{"compound": "subsurface interstitial Cl under the Si-terminated C49-TiSi2(021) surface", "system": "axes a < c < b, 1.2 Cl atoms/nm², most stable site 2.37 to 4.73 Å deep", "method": "r²SCAN+rVV10 on rescaled rev-vdW-DF2 geometries", "remark": "the same calculation in rev-vdW-DF2 missed its lab check on pure metals; the real surface would probably be partly covered by its own adatoms; metastable, as a structure with a displaced host atom lies over 1 eV lower", "absorption energy (Cl taken from gaseous HCl minus ½ H2, negative if exothermic) [eV]": 6.75, "energy relative to Cl on the surface [eV]": 8.22}